Calculated properties

Compound  System  Functional  Remark  Energy change from the stoichiometric interface (relative to H2 at 0 K, uncorrected) [eV per H added]
a shorted capacitor of polar (Pca21) Hf0.5Zr0.5O2 (111) between Ru(0001) electrodes  6 cation planes thick, ordered alloy, hcp Ru strained to fit the film, abrupt single-domain model, polarization counted from cubic fluorite, with 1/2 H added for each outermost cation at its top interface, polarized toward the top interface  PBEsol with a finer k-mesh on r2SCAN+rVV10 geometries  not checked against measurements; includes any change in the interface's reconstruction  -0.59